ωB97M-V//r2SCAN+rVV10 run on α-cristobalite SiO2(101) slab with 4.9 Si-H terminations per nm² of surface, reaction Si-H* + Ru(PhEt)(Et-chd) → Si-Ru(Et-chd)(PhEt·H)* (Ru(PhEt)(Et-chd) = (1-ethyl-1,4-cyclohexadiene)(ethylbenzene)ruthenium), 1.63 nm² supercell (remark: r2SCAN+rVV10 missed its lab check on barriers; a lower path may exist) finished: activation energy E_a referenced to the adsorbed state = 1.60 eV, apparent activation energy relative to the separated reactants = 0.85 eV, largest barrier from a minimum on the path itself = 1.74 eV
rev-vdW-DF2//r2SCAN+rVV10 run on bare copper(111), tricarbonyl(trimethylenemethane)ruthenium adsorbed on a full inhibitor layer of imidazole (bound by imidazole → C3H3N2* + ½ H2; 6.1 per nm²), 1.48 nm² supercell (remark: not checked against measurements) finished: energy of molecular adsorption, with negative values meaning bound = -0.39 eV
transition-state theory on optB88-vdW//r2SCAN+rVV10 run on amorphous HfO2 film surface with an areal OH density of 6.7/nm², reaction [C6H6N]* + InMe3 → Me* + [C6H6N]InMe2 (InMe3 = trimethylindium) at a full inhibitor layer of aniline (bound by aniline + OH* → C6H6N* + H2O; 4.2 per nm²), supercell area 1.19 nm², p_gas = 10 Pa (remark: not checked against measurements; one patch of a glass that a learned potential made; with estimated vibrations) finished: log10 of the net rate per site in s⁻¹ at 150 °C, ignoring competing reactions = -15.6, log10 of the net rate per site in s⁻¹ at 250 °C, ignoring competing reactions = -13.2, log10 of the net rate per site in s⁻¹ at 350 °C, ignoring competing reactions = -11.6
transition-state theory on optB88-vdW//r2SCAN+rVV10 run on bare TiN(100) slab, reaction RuO4 → RuO4* (between the inhibitors) at a full inhibitor layer of 1-hexyne (bound by BuCCH → C6H9* + ½ H2; 5.6 per nm²), supercell area 1.78 nm², p_gas = 10 Pa (remark: not checked against measurements; from a constrained structure, not a true saddle; its electronic state is in doubt; other bonds change too; the adsorbed precursor is ionized, so this holds only at about one per cell; the inhibitors move aside, over an unknown barrier; the top may be a constrained point on the way into the layer; with estimated vibrations) finished: log10 of the net rate per site in s⁻¹ at 150 °C, ignoring competing reactions = 4.3, log10 of the net rate per site in s⁻¹ at 250 °C, ignoring competing reactions = 4.2, log10 of the net rate per site in s⁻¹ at 350 °C, ignoring competing reactions = 3.9
optB88-vdW//r2SCAN+rVV10 run on bare ruthenium(0001), reaction Hf(NO3)4 → HfN4O12* (with its ring open) at a full inhibitor layer of acetylacetone (enol) (bound by Hacac → C5H7O2* + ½ H2; 2.5 per nm²), less one molecule per cell,, 1.57 nm² supercell (remark: not checked against measurements; other bonds change too; the true top may be higher) finished: apparent activation energy relative to the separated reactants = -4.48 eV
transition-state theory on optB88-vdW//r2SCAN+rVV10 run on bare tungsten(110), reaction MoO2Br2 → MoO2Br* + Br* at a full inhibitor layer of butanethiol (bound by BuSH → C4H9S* + ½ H2; 6.1 per nm²), supercell area 1.48 nm², p_gas = 10 Pa (remark: not checked against measurements; from a constrained structure, not a true saddle; the adsorbed precursor is ionized, so this holds only at about one per cell; the inhibitors move aside, over an unknown barrier; the top may be a constrained point on the way into the layer; with estimated vibrations) finished: log10 of the net rate per site in s⁻¹ at 250 °C, ignoring competing reactions = -23.3, log10 of the net rate per site in s⁻¹ at 400 °C, ignoring competing reactions = -18.3, log10 of the net rate per site in s⁻¹ at 550 °C, ignoring competing reactions = -15.1